Calculated properties

With B2GP-PLYP-D3(BJ)//ωB97X-D3(BJ), we obtain for gaseous AlH2(OH) (name: dihydrido(hydroxo)aluminium) (remark: not checked against measurements) an ionization energy without geometry relaxation of 11.10 eV and an adiabatic ionization energy of 10.31 eV.
Calculations on atomic O adsorbed on Mo(110) precovered with 2.3 (Cp) per nm² (1.75 nm² cell) with RPBE//rev-vdW-DF2 (remark: the same calculation in rev-vdW-DF2 missed its lab check on clean surfaces; the clean surface's cell may differ in width) yield a change in adsorption energy relative to the clean surface (positive = weaker binding) of 0.11 eV.
With r2SCAN, we obtain for wurtzite Zn0.67Mg0.33O doped with Ge (2.08% of cation sites), charge-compensated by cation vacancies (2.08% of cation sites) (cell and ions relaxed to zero stress, single Zn30Mg16GeO48 SQS cell) (remark: not checked against measurements) a lattice parameter a of 3.253 angstrom and a c of 5.169 angstrom.
With DD-PBE0 on HSE06 geometries, we obtain for nickel at the silicon position in 4H-SiC in P63mc (4H polytype, charge +1, spin 1/2, on the hexagonal site of Si, about Cs symmetry, nucleus: Si with 4 C at 1.87 to 1.90 Å, 3.13 Å from the atom with the most spin) a Voronoi spin population of the atom of 0.012 electrons.
With transition-state theory on rev-vdW-DF2//r2SCAN+rVV10, we obtain for ethanethiol adsorbed on amorphous HfO2 film surface with an areal OH density of 6.7/nm² (supercell area 1.19 nm², p_gas = 10 Pa) (remark: not checked against measurements; one patch of a glass that a learned potential made) a log₁₀ of the equilibrium fractional surface coverage of the undissociated molecule at 250 °C, reactions excluded of -5.7.
With ωB97M(2) with measured sublimation enthalpies and rev-vdW-DF2's formation energy of the solid, we obtain for the reaction Ni(Me-amd)2(g) + 5 AlH3(N(CH3)3)(g) → NiAl3(s) + 2 AlH2(Me-amd)(g) + 5 N(CH3)3(g) + 11/2 H2(g) (Me-amd: N,N'-dimethylacetamidinate) (remark: the same calculation in ωB97M-V missed its lab check) a reaction enthalpy at 298 K of -2.61 eV.
With transition-state theory on optB88-vdW//r2SCAN+rVV10, we obtain for the reaction C6H17N2Si* + H2 → SiMe2(NMe2)2 + H* at a full inhibitor layer of bis(dimethylamino)dimethylsilane (bound by SiMe2(NMe2)2 → SiC6H17N2* + ½ H2; 0.7 per nm²) on bare cobalt(0001) (supercell area 1.47 nm², p_gas = 10 Pa) (remark: r2SCAN+rVV10 missed its lab check on layers' densities and losses) a −k_B d ln k_des/d(1/T) of the gaseous product at 250 °C of 1.23 eV and a 250 °C desorption rate constant of the gaseous product, as log10(k/s⁻¹) of 8.8.
Calculations on the formation of Mo(N(CH3)2)Cl4 and SiH3Cl from MoCl5 and SiH3N(CH3)2 by gas-phase ligand exchange with PBE0-D3(BJ)//ωB97X-D3(BJ) (remark: not checked against measurements) yield a molar reaction enthalpy Δ_rH at T = 298 K of -80.5 kJ/mol.
With transition-state theory on optB88-vdW//r2SCAN+rVV10, we obtain for the reaction O-H* + HfCp(OMe)3 → O-Hf(C5H5)(OMe)2* + MeOH (HfCp(OMe)3 = (cyclopentadienyl)trimethoxohafnium) on wurtzite CoO(0001) with 5.7 bridging OH per nm² (a model of native cobalt oxide) (supercell area 1.40 nm², p_gas = 10 Pa) (remark: not checked against measurements; this method nearly closes the oxide's gap) a −k_B d ln k_des/d(1/T) of the gaseous product at 250 °C of 0.68 eV and a 250 °C desorption rate constant of the gaseous product, as log10(k/s⁻¹) of 10.5.
Calculations on the aq. reaction producing SiF4 + Si(OH)3(NH2) from HF + Si(OH)3(NHSiF3) (1 M in pure H2O, no dissociation, no explicit solvent waters) with r2SCAN-D4/SMD//B3LYP-D4 (remark: checked against only a few measurements; the continuum hydrates HF too weakly) yield a free energy of reaction ΔG_r (T = 25 °C) of -48.9 kJ/mol.
With CCSD(T)//ωB97X-D3(BJ), we obtain for the gas-phase ion-pair formation e⁻ + InMe(OMe) → InMe⁺ + OCH3⁻ + e⁻ (remark: not checked against measurements) a thermochemical threshold at 0 K of 7.74 eV.
With ωB97M(2)//PBE0-D3(BJ), we obtain for the gas-phase reaction Al(CH3CH(CH2)CH3)2(EtCp) → Al(cyclo[C(CH2)CHCHCHCH])(CH3CH(CH2)CH3)2 + CH3 (remark: not checked against measurements) an enthalpy change for the reaction at 298 K of 326.9 kJ/mol.
With r2SCAN+rVV10, we obtain for a vacancy on an inner site of N in free-standing monolayer WSi2N4 (remark: not checked against measurements) a formation energy for charge state q = 0, with N2 gas as the source of 4.85 eV.
Calculations on cation-codoped polar orthorhombic HfO2 containing Gd (12.5% of cation sites) and Nb (12.5% of cation sites) (cell and ions relaxed to zero stress, single Hf24Gd4Nb4O64 SQS cell) with r2SCAN+rVV10 yield an effective number of nearest neighbors of O of 3.3 and an average bond distance of O to its bonded neighbors of 2.127 angstrom.
With harmonic transition-state theory on r2SCAN+rVV10//rev-vdW-DF2, we obtain for the dissociation of adsorbed CH2N into adsorbed CH2 and N on Ru(10-15) (remark: the same calculation in rev-vdW-DF2 missed its lab check on barriers) a lg(k_fwd/s⁻¹) at 200 °C of 4.1, a lg(k_fwd/s⁻¹) at 300 °C of 5.7, a lg(k_fwd/s⁻¹) at 400 °C of 6.9 and a log10 of the reverse rate coefficient in s⁻¹ per surface site at 300 °C, for unit coverages of the reacting species of 1.3.
With optB86b-vdW on r2SCAN geometries, we obtain for vacancy-assisted copper migration in hexagonal ZrB2 in P6/mmm (replacing zirconium, with a zirconium-site vacancy as its partner) (remark: not checked against measurements; may not be converged with the cell's size) an E_b(solute–vacancy), with E_b > 0 for attraction of -0.10 eV.
Calculations on hydroxylated bixbyite In2O3(111), with 3.4 bridging OH per nm², after adsorbing 2.3 HF per nm² (1.78 nm² cell) with r2SCAN+rVV10 (remark: a rebuilt layer, which a real surface needn't reach) yield an average Bader charge, before surface modification, on surface O atoms that receive 1 added H of -1.25 e, a mean Bader charge of surface O bonded to 1 added H, after modification of -1.26 e, an initial mean bond distance to back-bonded In neighbors, intact bonds, for surface O that takes up 1 added H of 2.167 angstrom and an average length of the unbroken O–In back bonds after surface modification, for surface O atoms with 1 added H attached of 2.233 angstrom.
With PBE0-D3(BJ), we obtain for gaseous B(NH2)(NMe2)2 a shortest B-N bond in the coordination sphere of the central atom of 1.427 angstrom, a longest B–N coordination distance at the B center of 1.435 angstrom, an IAO net atomic charge on the central boron atom of 0.39 e and a QTAIM charge on the central B of 2.25 e.
Calculations on the gas-phase reaction HfCpCl3 + Si(NH2)(OSiH3)3 → Hf(NHSi(OSiH3)3)Cl3 + CpH (second reactant: a molecular model of an amino group on oxide; surface modeled: silicon oxynitride) with PBE0-D3(BJ)//ωB97X-D3(BJ) (remark: not checked against measurements; the new group bends back onto the metal, which a surface may not allow) yield a molar reaction enthalpy Δ_rH at T = 298 K of 47.3 kJ/mol.
With rev-vdW-DF2//r2SCAN+rVV10, we obtain for the removal of one surface atom as GaF3(g) on reconstructed clean β-Ga2O3(010) surface after adsorption of 2.9 HF molecules per nm² (cell area 1.37 nm²) (remark: not checked against measurements; a rebuilt layer, which a real surface needn't reach; an upper bound) an energy of removal at the most favourable site found, using surface ligands where any are needed of 4.80 eV.
Calculations on HfO2:Ce (Pca2₁, Ce on 6.25% of cation sites) (biaxially strained (0%) (111) film, one Hf30Ce2O64 special quasi-random supercell, monodomain state, direction 1 the long axis and direction 3 the polar axis, with P measured from fluorite) with r2SCAN+rVV10 (remark: not checked against measurements) yield a C11 of 393 GPa, a C22 of 408 GPa, a C33 of 397 GPa, a C23 of 136 GPa, a C13 of 120 GPa and a C12 of 156 GPa.
Calculations on the reaction HF(g) → HF(surface, split or whole) on α-cristobalite SiO2(101) with 4.9 single silanols per nm², after adsorbing 2.5 HF per nm² (1.63 nm² cell) with RPA@PBEsol//r2SCAN+rVV10 (remark: not checked against measurements) yield a mean energy change of the reaction on going from zero to this coverage of -0.95 eV.
Calculations on the gas-phase dissociation ZrCl3(NHMe) → ZrCl2(NHMe) + Cl with PBE0-D3(BJ)//ωB97X-D3(BJ) (remark: not checked against measurements) yield a bond dissociation energy at 0 K of 4.95 eV.
Calculations on dissociative electron attachment to gas-phase LuOCl yielding Cl⁻ and LuO with B2GP-PLYP-D3(BJ)//ωB97X-D3(BJ) (remark: not checked against measurements) yield a thermochemical threshold at 0 K of 0.84 eV.